Simulation summary

Compound & System & Method & Remark & Impurity segregation energy at the most favourable site with respect to a substitutional lattice site in bulk CoSi$_2$ (negative = exothermic) [eV] \\
\hline
Cu substituting for Si at the Σ5 (310)[001] symmetric tilt grain boundary in fluorite CoSi2 & one solute atom per 0.89 nm² & RPBE & not checked against measurements & -1.04 \\